{"formula": "orthorhombic Ba2SbN3", "sg": "Cmc21, no. 36", "xc": "r2SCAN meta-GGA", "mass density [g cm⁻³]": 6.51, "formation energy with respect to competing phases [meV atom⁻¹]": 334, "atomisation energy per atom [eV per atom]": 3.92}
{"formula": "monoclinic Cu2IrO5(100)", "sg": "C2/c, no. 15", "xc": "r2SCAN meta-GGA", "work function φ [eV]": 6.06}
{"formula": "tetragonal CdBeS2", "sg": "I-42d, no. 122", "xc": "r2SCAN+rVV10", "magnetic moment per atom [Bohr magnetons per atom]": 0.00}
{"formula": "trigonal K3SbO", "sg": "P3m1, no. 156", "xc": "HSE06 hybrid DFT", "theoretical bandgap energy [eV]": 1.44}